Simulation summary

PET-OMat-S (machine-learned potential) run on CuPt₂Mg₃ (Cmmm) (remark: without LO-TO splitting) finished: highest phonon wavenumber at q = 0 (without LO–TO splitting) = 312 cm⁻¹
PET-OMAD-S (machine-learned potential) run on Ga₂In₂As₃Sb (P3m1), -0.8% strain applied along the [11̄00] axis finished: E(ε) − E(0) = 0.312 meV/atom, axial stress under uniaxial loading (tensile positive) = -0.465 GPa